First-principles data

scalar-relativistic r2SCAN predicts that the isolated neutral Cl–La diatomic system (lowest-lying electronic state obtained) has an energy of the next electron configuration found above the lowest (0.25 Å apart) of 0.14 eV, an energy of the next electron configuration found above the lowest (0.3 Å apart) of 0.19 eV, an energy of the next electron configuration found above the lowest (0.8 Å apart) of 0.44 eV, an energy of the next electron configuration found above the lowest (0.9 Å apart) of 0.44 eV, an energy of the next electron configuration found above the lowest (1 Å apart) of 0.11 eV and an energy of the next electron configuration found above the lowest (1.1 Å apart) of 0.18 eV.